DFT results

With r2SCAN-D4//PBE0-D3(BJ), we obtain for the gas-phase reaction Al(EtCp)(CH3)2 → AlH(CH3)2 + cyclo[C(CHCH3)CHCHCHCH] (remark: the same calculation in ωB97M-V missed its lab check) a heat of reaction, ΔH, at 298 K of 179.4 kJ mol⁻¹. With DFT (PBEsol), we obtain for Si vacancy in TaSi2 (P6222) (remark: the same calculation in r2SCAN missed its lab check on diffusion in compounds) an E_f,eff (300 °C, stoichiometric composition) of 2.10 eV.